Calculated properties

[TM] trigonal Nb2C in P-3m1, (10-10)-plane biaxial strain: +2.25%: volume = 14.3 Å³/atom
[r2SCAN] NbB in Pnma: a-axis length = 6.148 Å, length of lattice vector b = 3.176 Å, cell parameter along the c axis = 4.687 Å, mass per unit volume = 7.529 g cm⁻³, mean NN distance = 2.147 Å [experiment: NbB (Cmcm): density 7.5 g/cm³ (theoretical (X-ray) density)]
[vdW-DF3-opt2] monoclinic C2H6Se6 in P21/c: calculated band-gap energy = 0.65 eV
[r2SCAN] Pb2Sn3O8 in C2/m: G_VRH = 32.52 GPa, Hill-averaged Young's modulus = 84.77 GPa, Hill-averaged Poisson ratio = 0.304, vL (polycrystal) = 3.971 km s⁻¹, S-wave velocity of the polycrystalline material = 2.109 km s⁻¹
[PET-OMat-S (machine-learned potential)] Co4SnGe in Pmc21: ΔEf = 0.00 eV atom⁻¹
[r2SCAN] cubic RaO in F-43m: S-wave velocity of the polycrystalline material = 1.060 km s⁻¹, θD from elastic constants = 117.2 K
[TASK] orthorhombic CaMg2CdTe3Se in Fmm2: calculated band-gap energy = 1.28 eV
[PBEsol] Pb4Cd2TeSSe4 in C2, -1.6% biaxial strain in the (100) plane: strain-induced change in total energy = 3.249 meV atom⁻¹, average in-plane stress (tensile positive) = -1.180 GPa
[HSE06] Sc2IrCrO8 in Cmmm: maximum atom-resolved spin moment = 1.400 μB
[BEEF-vdW] trigonal Cu7Si2 in P-3m1: density of states within about 0.2 eV of the Fermi energy = 0.249 states/eV per atom
[PBEsol] orthorhombic MoVSi in Pnma: θD from elastic constants = 532.2 K
[PBEsol+DMFT] orthorhombic SrCuO2 in Cmcm, at 15 GPa: largest screened d-shell local moment in the paramagnetic phase = 0.780 μB, largest instantaneous d-electron local moment = 0.916 μB
[PBEsol+DMFT] Fe4Pt3Pd in C2/m: largest screened d-shell local moment in the paramagnetic phase = 2.626 μB, largest instantaneous d-electron local moment = 2.839 μB
[r2SCAN] CaCoNiGe2 in I-4m2: ΔEf = -0.49 eV atom⁻¹
[r2SCAN] Ba2FeNbO6 in P4/mmm, started as Cm: ΔEf = -2.86 eV atom⁻¹
[PBEsol] SrMg3PbN4 in P1, Cm order with 36% unlike pairs (remark: doubtful: it relaxed to a cell whose proportions differ from the given one's by over 8%): volume = 14.6 Å³/atom
[MS-PBEl] trigonal ScAgSe2 in P3m1: effective mass of electrons = 0.91 m_e
[LDA] hexagonal TiNi5 in P63/mmc (remark: doubtful: it includes the strain energy of another functional's geometry): ΔEf = -0.19 eV atom⁻¹
[optPBE-vdW] U4Te3O4 in I4/mmm, +3% uniaxial strain along [001] (remark: doubtful): density of states within about 0.4 eV of the Fermi energy = 1.693 states/eV per atom, spin polarisation of the electronic states near the Fermi level = 95.20 %
[BEEF-vdW] monoclinic Zr2Pt2Te3Se5 in Pm (remark: doubtful: so small a gap may close between the k-points): calculated band-gap energy = 0.08 eV
[r2SCAN+rVV10] cubic RaSrCaFeO6 in F-43m: calculated band-gap energy = 0.00 eV
[AM05] rhombohedral In3GaNAs3 in R3m, at 4 GPa: density of states within about 0.2 eV of the Fermi energy = 0.118 states/eV per atom
[PBEsol+SOC] hexagonal MoCu3Co2 in P-6m2: density of states within about 0.2 eV of the Fermi energy = 1.038 states/eV per atom, maximum atom-resolved spin moment = 1.643 μB, largest magnitude of the atomic orbital moment μL = 0.077 μB
[rev-vdW-DF2] tetragonal CdSn2O3 in P4mm (remark: doubtful: the gap is so narrow that the bands may be inverted): effective mass of electrons = 0.69 m_e
[PBEsol] tetragonal Pb4MgS5 in I4: bulk elastic modulus = 56 GPa
[r2SCAN] triclinic C3H5N9 in P-1, (001)-plane biaxial strain: -2%: hole eff. mass (directional harmonic avg.) = 5.408 m_e
[PBEsol] tetragonal BaCo6As2 in P4/mmm, (001)-plane biaxial strain: +2.4% (remark: doubtful): strain-induced change in total energy = 3.257 meV atom⁻¹
[PBEsol] tetragonal ZrNbV2Ge2 in P4mm: volume = 15.7 Å³/atom
[WC] tetragonal Ag2Hg2TiS4 in I-42m: calculated band-gap energy = 0.00 eV
[r2SCAN] orthorhombic Ti5Nb in Amm2: a-axis length = 4.434 Å, length of lattice vector b = 3.254 Å, cell parameter along the c axis = 14.48 Å, mass per unit volume = 5.281 g cm⁻³, mean NN distance = 2.799 Å, minimum first-shell distance around Nb = 2.790 Å
[PBE0] monoclinic Li2SnGeS4 in Cm: calculated band-gap energy = 3.24 eV
[rMGGAC] trigonal TaW2S4Se2 in P3m1, under biaxial strain of +2.25% in the (0001) plane, other dimensions fixed: density of states within about 0.2 eV of the Fermi energy = 0.264 states/eV per atom